{"formula": "N migration along the Ti-terminated Cu(111)/TiN(111) coincidence interface", "case": "near-coincidence 4:3 cell, rotated through 30°, TiN layer under -2.4% and -2.4% in-plane strain", "xc": "DFT-PBEsol", "remark": "the same calculation in r2SCAN missed its lab check; an idealized interface", "energy of N in the substitutional position above its ground-state configuration there [eV]": 0.84, "relative energy of interstitial N, referenced to the most stable N state there [eV]": 0.00}
{"formula": "bare Ta(110)", "case": "F atom (bonded to 3 Ta of the surface; one of 2 alike) of reacted NF3 (split into N (on Ta) and 3 × F (on Ta)), coverage 0.81 per nm²", "xc": "PBEsol ΔSCF on r²SCAN+rVV10 geometries", "remark": "not checked against measurements; other products may be lower", "ΔBE(F 1s) vs. F bonded to N in NF3(g) (adsorbate-free surface work function Φ added) [eV]": -4.13}
{"formula": "dissociation of adsorbed SiH2Cl2 into adsorbed SiHCl2 and H on the I-covered, Si-terminated TaSi2(10-12) surface (6.5 I nm⁻²)", "case": "supercell area of 1.53 nm²", "xc": "harmonic transition-state theory on RPBE//rev-vdW-DF2", "remark": "the surface itself rearranges; an adsorbed state may be short-lived; it may split as it lands; the barrier may be too high, as the path starts above the reactants' lowest state; the layer rearranges into a higher form than its reference, and a lower one may exist; the search may have missed a lower arrangement of the layer; the reactant is unbound in this method, so this means little", "base-10 logarithm of the forward reaction rate constant in s⁻¹ at 200 °C": -28.2, "base-10 logarithm of the forward reaction rate constant in s⁻¹ at 300 °C": -21.3, "base-10 logarithm of the forward reaction rate constant in s⁻¹ at 400 °C": -16.4}
{"formula": "amorphous In-Ga oxide (In:Ga = 1:1)", "case": "O atom (bonded to 2 In and 1 Ga; 2.83 Å from the defect) at an O vacancy with one H 4.3 Å away (charge -1; as H on metal; the missing O was bonded to 1 In and 2 Ga; the metals nearest to the vacant site are Ga at 1.6 Å, Ga at 1.7 Å, In at 1.8 Å, Ga at 2.7 Å and Ga at 4.2 Å)", "xc": "DFT-r2SCAN", "remark": "not checked against measurements; a learned potential made the glass; metals trap two of the electrons, and in HSE06 such forms are almost never as stable as charge +1; without the cell's charged background, about 0.2 eV higher per unit of positive charge; with the core hole its sign may differ", "initial-state oxygen 1s core-electron binding energy minus its mean value in the film without defects [eV]": -0.24, "defect-induced initial-state shift in the O 1s binding energy of the same atom [eV]": -0.13}
{"formula": "carbon-bridged OSG (SiCOH) with bridging CH2:O = 1:3 (model Si32C16O48H32)", "case": "reaction Si-C + HBr → Si-Br + H-C of one molecule with one Si-C bond, for one 1.87 Å Si–C bond selected for low transition-state energy, attacked Si coordinated by 2 O and 2 C, leaving C by 2 H and 2 Si, at 109°, 110° and 111° to the breaking bond", "xc": "r²SCAN on r²SCAN+rVV10 geometries", "remark": "not checked against measurements; the glass is a bond-switching model", "ΔE(free molecule + empty glass → pre-reaction complex) [eV]": -0.22}
{"formula": "zinc blende GaN with Be on 25% of the cation sites and Sn on 25% of the cation sites", "case": "stress-free, one quasi-random Ga24Be12Sn12N48 cell", "xc": "DFT-r2SCAN", "remark": "the same calculation in HSE06 missed its lab check", "calculated VBM–CBM gap (counting any defect levels) [eV]": 1.47}
{"formula": "AlN", "sg": "P63mc", "case": "ordered alloy with bismuth at a site fraction x = 1/8 on the nitrogen sublattice, WZ structure, P3m1 Al8N7Bi cell, charge state q = 0, tension ∥ [0001], other σij = 0", "xc": "DFT-r2SCAN", "stored elastic energy at 1% elongation [meV/atom]": 1.2, "stored elastic energy at 2.5% elongation [meV/atom]": 7.5, "stored elastic energy at 5% elongation [meV/atom]": 28.8, "stored elastic energy at 7.5% elongation [meV/atom]": 61.0, "stored elastic energy at 8.8% elongation [meV/atom]": 79.8, "stored elastic energy at 9.4% elongation [meV/atom]": 89.6}
{"formula": "a-In-Zn-O (cation ratio In:Zn = 1:1)", "case": "13 non-hydroxyl O atoms (those within 4 Å of the defect) at interstitial H (charge +1; as a hydroxyl; nearest metals In at 2.6 Å, In at 2.7 Å, In at 2.8 Å, Zn at 3.0 Å and In at 3.1 Å)", "xc": "DFT-r2SCAN", "remark": "not checked against measurements; a learned potential made the glass; without the cell's charged background, about 0.2 eV higher per unit of positive charge", "average initial-state O 1s core-level binding energy shift relative to the same atoms in the defect-free structure [eV]": 0.12}
{"formula": "the aqueous cleavage of the Si-N bond of Si(CH2SiH3)(OH)2-NHSiH3 (a cluster model of SiCN) by H2PO4⁻", "case": "3 further explicit waters, etchant at 1 mol/L, associative path", "xc": "ωB97M-V/SMD//B3LYP-D4", "remark": "this method missed its lab check", "Eel(reactant complex) − Eel(separated reactants) [kJ/mol]": -50.5, "electronic energy change from the separated reactants to the first transition state (forming the Si-O bond) [kJ/mol]": -2.7, "electronic energy change on forming the intermediate adduct from the isolated reactants [kJ/mol]": -64.5, "electronic energy of the silicon–nitrogen bond cleavage transition state (TS2) referenced to the infinitely separated reactants [kJ/mol]": -59.1, "relative electronic energy of the product complex (separated reactants set to zero) [kJ/mol]": -94.4}
{"formula": "the product complex of the gas-phase protolysis Rh(MeCp)(chd) + CH3OH → Rh(CH3O)(chd) + MeCpH", "case": "singlet; MeCpH: 1-methylcyclopentadiene, chd: 1,3-cyclohexadiene", "xc": "PBE0-D3(BJ)//ωB97X-D3(BJ)", "remark": "not checked against measurements", "relative enthalpy at 298 K (vs. separated reactants) [kJ/mol]": 91.2}
{"formula": "B1 TiC", "case": "Li_{Ti}", "xc": "DFT-PBEsol", "remark": "not checked against measurements", "one third of the trace of the isotropic elastic dipole tensor, Tr(P)/3 (positive if the defect expands the lattice) [eV]": 0.9}
{"formula": "bare m-HfO2(-111) surface", "case": "C atom (bonded to H and 2 C, and to Hf of the surface; one of 3 alike) of intact adsorbed MgCp2, adsorbate coverage of 0.76 per nm²", "xc": "PBEsol ΔSCF on r²SCAN+rVV10 geometries", "remark": "not checked against measurements; partly dissociated, with a bond stretched by over 18%", "shift in carbon 1s binding energy from that of carbon bonded to H, 2 C and Mg in gaseous bis(cyclopentadienyl)magnesium [eV]": -0.86}
{"formula": "bare NiAl(110)", "case": "ordered monolayer of the carboxylic acid C7HF5O2 (R-COOH → RCOO* + ½ H2, R = pentafluorophenyl), 3.46 molecules per nm², 2 per cell", "xc": "rev-vdW-DF2", "average number of bonds anchoring the adsorbate to the surface [per molecule]": 2, "bond length ⟨r(O_mol–Al_surf)⟩ [angstrom]": 1.89}
{"formula": "N on Si's site near the interface of pseudomorphic Si0.75Ge0.25 on Si(001)", "case": "0.3 Å from interface 1 on the Si0.75Ge0.25 side, at a site with 1 Ge and 3 Si nearest neighbours", "xc": "DFT-HSE06", "remark": "one site in one model; this method missed its lab check", "ε_vert(0→-1) − E_VBM(Si0.75Ge0.25) [eV]": 0.79, "Franck-Condon relaxation energy in charge state -1 after the vertical transition from 0 [eV]": 0.22, "ε_vert(-1→0) − E_VBM(Si0.75Ge0.25) [eV]": 0.26, "Franck-Condon relaxation energy in charge state 0 after the vertical transition from -1 [eV]": 0.32, "offset ΔQ of the potential energy minima in the configuration coordinate diagram, 0/-1 [amu^½ Å]": 3.1}
{"formula": "Al,Gd-codoped polar orthorhombic (Pca2_1) HfO2 with Al on 6.25% and Gd on 6.25% of the cation sites and compensating vacancies on 3.12% of the O sites", "case": "cell and ions relaxed to zero stress, single Hf28Al2Gd2O62 SQS cell", "xc": "r²SCAN+rVV10", "remark": "the polar phase is strongly distorted", "effective CN of Al": 4.6, "average bond length of Al [angstrom]": 1.864, "effective CN of Hf": 6.5, "average bond length of Hf [angstrom]": 2.123, "effective CN of Gd": 7.0, "average bond length of Gd [angstrom]": 2.334}
{"formula": "amorphous In-Ga-Zn oxide (In:Ga:Zn = 2:1:3)", "case": "O atom (bonded to 1 In and 3 Zn at 1.90 to 2.20 Å), defect-free, quenched sample 3", "xc": "HSE06 on r²SCAN geometries", "remark": "such values missed their lab check; a learned potential made the glass", "¹⁷O C_Q [MHz]": -1.96}